Simulation summary

With r²SCAN, we obtain for the recoil ejection of GeCl from the surface of Cl:Si0.5Ge0.5(100)-2×1 with one terminal Cl on each of the two atoms of every dimer (kick 25° from the outward normal at a random open azimuth to the group GeCl as a whole, which has 2 Ge-Ge and 1 Ge-Si bonds to the surface and whose Ge lies 2.05 Å below the highest atom, 1.22 nm² cell at 0 K) a mean length of its Ge-Ge bonds to the surface (before the kick) of 2.45 Å, an initial length of the Ge–Si bond to the surface of 2.47 Å, a Ge-Cl bond length within the group (before the kick) of 2.17 Å and a total QTAIM charge of the group prior to recoil of -0.11 e.